Within harmonic transition-state theory on optB88-vdW//rev-vdW-DF2, the reaction Co(Cp)* → Co(cyclo[CCHCHCHCH])* + H* on Co/Si-terminated CoSi(100) precovered with 13.7 Si per nm² (surface cell area 1.17 nm²) (remark: the same calculation in rev-vdW-DF2 missed its lab check on clean surfaces' barriers; the surface itself rearranges) is found to have a log10 of the backward rate constant in s⁻¹ (300 °C, per site at unit coverages) of -6.1.